Calculated properties

PtRhSeBr5 (space group P-1) by r²SCAN+rVV10, averaged at 300 K → average effective mass of holes 1.99 m0
orthorhombic Li$_2$CoO$_3$ (space group Fddd) by r²SCAN+U → magnetization M 0.0 Bohr magnetons per atom
rhombohedral HgGeF$_6$ (space group R$\bar{3}$) by r2SCAN → magnetization M 0.0 Bohr magnetons per atom
ZrTi3As2 (space group I4/mmm), pair: Ti Zr by a learned potential, in random cells that it relaxed and DFT didn't → chemical ordering energy from an ML potential on its own optimized structures, without DFT reoptimization 80 meV atom⁻¹
hexagonal YRhP (space group P$\bar{6}$m2) by PBEsol → volume per atom 18 Å3/atom
orthorhombic NiGe$_2$ (space group Cmce) by PBEsol → volume per atom 15 Å3/atom
rhombohedral CaIn$_6$P$_6$ (space group R$\bar{3}$m), no spin by r2SCAN → heat of formation -0.5 eV/atom
pyrite-type RhS$_2$ by PBEsol → magnetization M 0.0 Bohr magnetons per atom